Calculated properties

* amorphous HfSiO4, reaction Hf-O + CH3OH → Hf-OCH3 + H-O of one molecule with one Hf-O bond, lowest found in a search over such bonds: r2SCAN+rVV10 (remark: barely checked against measurements; a learned potential made the glass; probably about 0.2 eV too low, to judge by coupled cluster on molecules; the search is unsure in glasses with a metal) reaction barrier measured from the free molecule and the empty glass -0.70 eV
* the aqueous cleavage of the Si-O bond of Si(CH3)F2-OSiH3 (a cluster model of a low-k organosilicate) by H3PO4, 3 further explicit waters, etchant at 1 mol/L, associative path: B3LYP-D4/C-PCM (remark: this method missed its lab check) free-energy increase ΔG at 25 °C between the two states identified by ωB97M-V as setting the barrier 62.9 kJ/mol